Simulation summary

With PBEsol+D3(BJ), we obtain for Al5P3As2 [I-4m2] a direction-averaged hole mass mh (harmonic mean) of 0.318 m_0, a shear modulus (VRH average) of 42.83 GPa, a VRH Young's modulus of 109.6 GPa, an elastic tensor component C11 of 149.3 GPa and an elastic tensor component C12 of 35.88 GPa.